Simulation summary

A sheet of ordered In₀.₅Ga₀.₅Te (P3̄m1, No. 164) (1-layer-thick film) was studied in DFT-LDA (remark: doubtful), where its electron affinity χ equals 4.4 eV. Within r²SCAN, the (010) surface of Sr2PbSnO6 (P21/c) (11.8 Å film) is found to have an electron affinity χ of 5.1 eV. an ordered Mg₀.₅Zn₀.₅Se(100) slab (Pmn2₁, No. 31) (film 4.1 angstroms in thickness) was studied in GGA-PBEsol, where its electron affinity χ equals 3.4 eV. a SrNbNO₂(100) slab (I4cm, No. 108) (film 11.1 angstroms in thickness) was studied in HSE, where its electron affinity χ equals 2.6 eV. an InAl₂PSb₂(112̄0) slab (P3m1, No. 156) (film 4.3 angstroms in thickness) was studied in MS-B86bl, where its electron affinity χ equals 3.5 eV. Within HISS, a Ga₂GeTe(110) slab (I4̄2d, No. 122) (film 16.8 angstroms in thickness) is found to have an electron affinity χ of 3.8 eV. Within HISS, a Ba₂InO₃Cl(100) slab (P4/nmm, No. 129) (film 10.5 angstroms in thickness) is found to have an electron affinity χ of 2.1 eV. Within r²SCAN, a Ga₂BiSbO₈(010) slab (Cmmm, No. 65) (film 10.0 angstroms in thickness) is found to have an electron affinity χ of 6.9 eV. Within r²SCAN+D3(BJ), a Mg₂PbS₃(112̄0) slab (P3̄m1, No. 164) (film 9.5 angstroms in thickness) is found to have an electron affinity χ of 3.5 eV. a Cs₂PoCl₂Br₄(101) slab (I4/mmm, No. 139) (film 12.5 angstroms in thickness) was studied in HISS+SOC, where its electron affinity χ equals 4.3 eV. a Zn₂Ge₃O₈(100) slab (C2/m, No. 12) (film 4.8 angstroms in thickness) was studied in DFT-LDA, where its electron affinity χ equals 3.9 eV. Within r²SCAN, an Al₂C(112̄0) slab (P6₃/mmc, No. 194) (film 9.3 angstroms in thickness) is found to have an electron affinity χ of 4.1 eV. Within HSE12+SOC, the (10-10) surface of BeZn2STe2 (P63mc) (3.5 Å film) is found to have an electron affinity χ of 2.6 eV. The (100) surface of stannite Cu2CdSiTe4 (I-42m) (9.1 Å film) was studied in HSE (remark: doubtful: the cells may differ in a second way, such as a distortion that only some of them made, so their differences needn't come from the stated change), where its electron affinity χ equals 4.6 eV. a Tl₂TeCl₂Br₄(110) slab (C2/m, No. 12) (film 11.9 angstroms in thickness) was studied in r²SCAN, where its electron affinity χ equals 4.2 eV. Within r²SCAN, an Ag₂HgGeS₃Te(010) slab (Cm, No. 8) (film 4.0 angstroms in thickness) is found to have an electron affinity χ of 4.0 eV. A sheet of C₃NH₅Br (P1̄, No. 2) (2-layer) was studied in HSE06+D3, where its electron affinity χ equals 2.6 eV. Within r²SCAN+rVV10, a CoVO₄(100) slab (Cmcm, No. 63) (film 8.1 angstroms in thickness) is found to have an electron affinity χ of 6.0 eV. a NaHgSe(010) slab (C2/m, No. 12) (film 10.7 angstroms in thickness) was studied in HSE12, where its electron affinity χ equals 2.6 eV. Within r²SCAN, an ordered MgSe₀.₂₅Te₀.₇₅(112̄0) slab (R3m, No. 160) (film 11.2 angstroms in thickness) is found to have an electron affinity χ of 3.1 eV. Within GGA-PBEsol, a Cd₂HgS₃(010) slab (Cmc2₁, No. 36) (film 10.8 angstroms in thickness) is found to have an electron affinity χ of 4.7 eV. A sheet of TiS₂ (titanium disulfide) was studied in DFT-LDA, where its electron affinity χ equals 5.9 eV. A sheet of CaOCl was studied in HISS, where its electron affinity χ equals 2.9 eV. a Ga₂AlAsTe₃(010) slab (Cm, No. 8) (film 4.1 angstroms in thickness) was studied in HSE, where its electron affinity χ equals 3.4 eV. a CdHgZnSe₃(010) slab (Cm, No. 8) (film 8.4 angstroms in thickness) was studied in HISS, where its electron affinity χ equals 4.1 eV. The (100) surface of HgS (mercury sulfide) (P4₂/mnm, No. 136) (film 14.3 angstroms in thickness) was studied in r²SCAN+D3(BJ), where its electron affinity χ equals 5.1 eV. Within r²SCAN+rVV10, the (11-20) surface of LaCuS2 (P3m1) (6.1 Å film) is found to have an electron affinity χ of 2.6 eV. Within HSE, a KVSe₂(112̄0) slab (P6₃/mmc, No. 194) (film 3.5 angstroms in thickness) (remark: doubtful: the cells may differ in a second way, such as a distortion that only some of them made, so their differences needn't come from the stated change) is found to have an electron affinity χ of 2.9 eV. Within r²SCAN+D4, an ordered LaP₀.₂Sb₀.₈(100) slab (I4/mmm, No. 139) (film 9.0 angstroms in thickness) is found to have an electron affinity χ of 3.4 eV. Within r²SCAN+D3(BJ), the (001) surface of InP (indium phosphide) (P4₂/mnm, No. 136) (film 18.7 angstroms in thickness) is found to have an electron affinity χ of 4.2 eV. Measurements on InP (F-43m) find an electron affinity of 4.4 eV (approximate value). Within DFT-LDA, a Sc₅GaN₆(010) slab (C2/m, No. 12) (film 14.1 angstroms in thickness) is found to have an electron affinity χ of 3.3 eV. Within HSE12, a rutile tin dioxide(101) slab (film 8.0 angstroms in thickness) is found to have an electron affinity χ of 5.9 eV. Experiment gives SnO2 (P42/mnm) an electron affinity of 4.8 eV.